compound	case	method	remark	mean ICOHP for F-La pairs where the added F binds to 3 La [eV]	⟨ICOBI⟩(F–La), added F, CN_La = 3
a rearranged form of hydroxylated hexagonal La2O3(0001), with OH, after replacing 5.0 OH per nm² by F	1.20 nm² cell	r2SCAN+rVV10	from a provisional projection	-2.70	0.30